First-principles data

monoclinic Ba4Sb2Sn2AsP (space group Pm), (1,1) superlattice
functional: DFT (r2SCAN)
remark: doubtful
lattice parameter a: 7.685 angstrom
lattice parameter c: 11.49 angstrom

orthorhombic La4GeSi3 (space group Pmm2)
functional: DFT (r2SCAN)
lattice parameter a: 4.025 angstrom
unit-cell edge length b: 4.611 angstrom
lattice parameter c: 11.29 angstrom
density: 5.645 g/cm³
⟨d_NN⟩: 2.861 angstrom
average distance from La to its 7 nearest neighbors: 3.219 angstrom